akimotoite (magnesium metasilicate)
functional: optB86b-vdW
a-axis lattice constant: 4.765 angstrom
unit-cell parameter c: 13.618 angstrom
experiment: a = 4.744, c = 13.566 Å (akimotoite, 298 K)

rhombohedral cesium iodate in R3m
functional: LAK
E_form: -1.11 eV per atom
experiment: CsIO3 (phase not stated): formation enthalpy = -526.3 kJ/mol (298 K)